Calculated properties

## bare W(110) slab, reaction [C5H4N]* + Hf(MeCp)2Me(OMe) → Me* + [C5H4N]Hf(MeCp)2(OMe)* (Hf(MeCp)2Me(OMe) = methoxo(methyl)bis(methylcyclopentadienyl)hafnium) at a full inhibitor layer of pyridine (bound by pyridine → C5H4N* + ½ H2; 4.7 per nm²), cell footprint 1.48 nm², gas pressure set to 10 Pa
transition-state theory on r²SCAN+rVV10 results
remark: not checked against measurements; from a constrained structure, not a true saddle; with estimated vibrations
log10 of the frequency factor for reaction of the adsorbed molecule in s⁻¹ at 250 °C: 9.7
common logarithm of the forward reaction rate coefficient (per second, from the adsorbed state) at 250 °C: -26.9

## NH3 adsorbed on a free sheet of graphene, coverage 0.77 per nm², intact
r²SCAN+rVV10 results
deformation energy of the substrate: 0.00 eV
adsorbate strain energy (distortion/interaction analysis): 0.00 eV
E_int between the deformed adsorbate and surface: -0.14 eV
nonlocal correlation contribution to the adsorption energy (dispersion): -0.08 eV
ΔE_ZPE on adsorption: 0.02 eV
highest normal-mode wavenumber of the adsorbate in the harmonic approximation: 3590 1/cm

## Zr-site Al in the TiN(111)/o-phase Hf₀.₅Zr₀.₅O₂/TiN(111) capacitor enriched in O by 5.6 atoms/nm², sheet concentration 6.3×10¹³/cm², in orthorhombic Hf₀.₅Zr₀.₅O₂ at a position bonded to 6 oxygen atoms, 3.1 Å off the electrode's outermost atomic layer at interface 2
HSE06 results
remark: one site in one model; run without spin; a hybrid's energy for a metal is a doubtful reference; not checked against measurements
formation energy at the electrode's Fermi level, against fcc Al and hcp Zr: 0.64 eV

## H/Si(110) surface, H-covered everywhere but the reaction site, reaction Br* + H* → HBr(g) (recombinative desorption) at two bonded surface atoms (Si-Br and Si-H), 1.25 nm² surface cell
rev-vdW-DF2//r²SCAN+rVV10 results
remark: r2SCAN+rVV10 missed its lab check on barriers; the saddle may be that of another motion
activation energy: 2.62 eV
reverse activation energy from the adsorbed products: 0.07 eV
overall activation energy, largest rise from any state to a later one, with desorption included: 2.90 eV

## Al₃N₄Y (space group Cm, monoclinic), point defect Coᵢ, atomically ordered alloy
G0W0 from r²SCAN + r²SCAN relaxation energies results
remark: a lower state may be missing; less sure for a partly filled d or f shell; an unsure finite-size correction; a charge may not be stable; the host's gap may be too narrow; not converged with the cell's size; not checked against measurements
E(3+/2+) - E_VBM: 1.17 eV

## electron ionization of gaseous GeH₂(NH₂)₂ with neutral loss of GeH₂(NH₂) to leave NH₂⁺ and 2 free electrons
r²SCAN-D4//ωB97X-D3(BJ) results
remark: not checked against measurements
reaction threshold energy from thermochemistry at 0 K: 14.40 eV

## the gas-phase dissociative electron attachment e⁻ + CH2SiH3 → SiH3 + CH2⁻, parent molecule: silylmethyl radical
ωB97M-V//ωB97X-D3(BJ) results
remark: not checked against measurements
reaction threshold energy from thermochemistry at 0 K: 3.56 eV

## amorphous InGaZnO4 of low density (5.53 g/cm³), O atom (neighbours Zn at 1.90 Å (which has 4 O), Zn at 1.96 Å (4 O), Zn at 1.98 Å (4 O), Zn at 2.05 Å (5 O); 2.6 Å from the defect) at interstitial H (charge -1; as H on metal; nearest metals Zn at 1.6 Å, Zn at 1.7 Å, Zn at 2.5 Å, Zn at 2.9 Å and Zn at 3.1 Å)
r²SCAN ΔSCF results
remark: not checked against measurements; a learned potential made the glass; usually not the lowest form at this charge; includes a lasting rearrangement of the glass; without the cell's charged background, about 0.2 eV higher per unit of positive charge
ΔE_B(O 1s) with respect to the pristine-film O average: -0.48 eV

## model native oxide of Cu: Cu₂O(100), bridging OH coverage 5.6 per nm², reaction O-[C4H12NSi]* + MoCl5 → O-MoCl4* + [C4H12NSi]Cl at a full inhibitor layer of bis(dimethylamino)dimethylsilane (bound by SiMe2(NMe2)2 + H* → SiC4H12N* + C2H7N; 1.4 per nm²), cell footprint 1.43 nm², gas pressure set to 10 Pa
transition-state theory on r²SCAN+rVV10 results
remark: not checked against measurements; with estimated vibrations
log10(r_net / s⁻¹) per site at 250 °C, competing reactions neglected: -6.4
log10(r_net / s⁻¹) per site at 400 °C, competing reactions neglected: -1.9
log10(r_net / s⁻¹) per site at 550 °C, competing reactions neglected: 0.9

## amorphous In-Ga-Zn oxide (In:Ga:Zn = 4:2:3), Zn atom (bonded to 4 O; 2.37 Å from the defect) at interstitial H (charge -1; as a hydroxyl; nearest metals Zn at 2.4 Å, Zn at 2.6 Å, Ga at 2.7 Å, In at 2.8 Å and In at 2.8 Å)
r2SCAN results
remark: such values missed their lab check; a learned potential made the glass; metals trap two of the electrons, and in HSE06 such forms are almost never as stable as charge +1
electric quadrupole interaction constant C_Q(⁶⁷Zn): 25.8 MHz
quadrupolar asymmetry parameter η_Q: 0.65

## wurtzite indium nitride, point defect Al_In, zero net charge
HSE06 (partly with r²SCAN force constants) + T-matrix results
remark: not checked against measurements
ν_res for phonon scattering: 5.1 THz

## CH₃ on CsCl-structured RuSi(110), mixed Ru/Si termination
detailed balance with unit sticking on rev-vdW-DF2 results
remark: this method missed its lab check on binding energies
desorption rate constant at 200 °C, log10(k/s⁻¹): -2.7
desorption rate constant at 300 °C, log10(k/s⁻¹): 0.5
desorption rate constant at 400 °C, log10(k/s⁻¹): 2.7

## the aqueous reaction C2H10O3Si3 (SMILES C[Si]1(C)O[SiH2]O[SiH2]O1) + HF → SiF(CH3)2(OSiH2OSiH2OH), undissociated molecules at 1 mol/L in pure water, no explicit solvent
LC-ωPBE-D3(BJ)/SMD//B3LYP-D4 results
remark: checked against only a few measurements; the continuum hydrates HF too weakly
Gibbs free energy of reaction at 25 °C: -19.4 kJ mol⁻¹

## HfO₂ (polar orthorhombic Pca2₁) doped with Mn on 9.38% of the cation sublattice and charge-balanced by vacancies on 4.69% of O sites, fully relaxed, one Hf₂₉Mn₃O₆₁ SQS, lowest unconstrained polarization switching pathway found for 32 f.u.
HSE06 on r²SCAN+rVV10 geometries results
remark: the polar phase is strongly distorted
calculated energy gap (at the transition state): 3.56 eV

## B-niobium pentoxide (space group C2/c, monoclinic), point defect In_Nb
r²SCAN with HSE06 band edges + a polaron self-interaction correction results
remark: a charge may not be stable; such peaks were too low in GaN
emission peak energy for radiative electron capture in charge state -1: 1.61 eV

## H₂(ads) on NiSi(111) with Ni/Si termination
detailed balance with unit sticking on r²SCAN+rVV10//rev-vdW-DF2 results
remark: the same calculation in rev-vdW-DF2 missed its lab check on binding energies
desorption rate constant at 200 °C, log10(k/s⁻¹): 11.0
desorption rate constant at 300 °C, log10(k/s⁻¹): 11.0
desorption rate constant at 400 °C, log10(k/s⁻¹): 10.9

## amorphous indium-gallium oxide (3:1 In:Ga), O atom (bonded to 3 In and 1 Ga at 1.91 to 2.33 Å), quenched sample no. 2, free of defects
r2SCAN results
remark: such values missed their lab check; a learned potential made the glass; the sign means little, as η is near 1
oxygen-17 quadrupolar coupling C_Q: 1.81 MHz
quadrupolar asymmetry parameter η_Q: 0.93

## [Ag(NH₃)₂]⁺ in aqueous solution, linear singlet complex
ωB97M-V/SMD//B3LYP-D4 with no outer waters results
Ag IAO atomic charge: 0.66 e
average ammine ligand charge (IAO): 0.17 e
highest IAO charge on any H atom: 0.342 e

## δ-Al₃Ni₂, (10-11) single crystal, in-plane transport perpendicular to [-12-10], fully diffuse surface scattering (p = 0)
r²SCAN + a Boltzmann size-effect model results
remark: not checked against measurements; its bulk resistivity comes from a calculation that missed its lab check
electrical resistivity as a 5 nm thin film at 295 K: 27.2 uOhm cm
electrical resistivity as a 10 nm thin film at 295 K: 17.2 uOhm cm
electrical resistivity as a 20 nm thin film at 295 K: 11.7 uOhm cm

## N segregated at the Σ7 (21-30)[0001] symmetric tilt grain boundary in hcp Ru, one solute per 0.61 nm² of boundary area
PBEsol results
remark: only its sign in r2SCAN was checked against measurements; a lower, rearranged form isn't counted; the host has moments that may be an artifact
Δ(2γ_int) per solute atom in the Rice-Wang model, solute in the as-cleaved position (negative = embrittling): -0.50 eV

## rhodium (space group Fm-3m, cubic), point defect Mo_Rh
PBEsol on r²SCAN geometries results
remark: not checked against measurements
dissolution energy of Mo, referenced to bulk Mo: -0.98 eV

## aqueous conversion of [Cu(SO4)(H2O)5] (octahedral, doublet, ligand bound by 1 sulfuryl O) to [Cu(SO4)(H2O)4] (square pyramidal, doublet, ligand bound by 1 sulfuryl O), balanced by liquid water; ligand, in any protonation state: sulfate
ωB97M-V/SMD//B3LYP-D4 with no outer waters results
remark: not checked against measurements
ΔG°(25 °C): -3.0 kJ mol⁻¹

## tetragonal BaTiO₃(001) thin film (space group P4mm) with platinum (001) top and bottom electrodes shorted together, 16 cation planes thick, ending in TiO2 below and BaO above, fcc Pt strained to fit the film, abrupt single-domain model, polarized toward the top interface, planes counted from the interface that the polarization points away from
r²SCAN+rVV10 results
remark: not checked against measurements
out-of-plane polar cation–anion displacement in cation layer 1: 0.07 Å
out-of-plane polar cation–anion displacement in cation layer 2: 0.16 Å
out-of-plane polar cation–anion displacement in cation layer 3: 0.16 Å
out-of-plane polar cation–anion displacement in cation layer 4: 0.16 Å
out-of-plane polar cation–anion displacement in cation layer 5: 0.16 Å
out-of-plane polar cation–anion displacement in cation layer 6: 0.16 Å

## monoclinic gallium oxide, point defect Nᵢ, net magnetization 1 μB (q = +2), 2 μB (q = +1), metastable geometry for q = +2
r2SCAN results
remark: such energies were too low in their lab check
E_em for electron capture at q = +2 (vertical, if radiative): 0.92 eV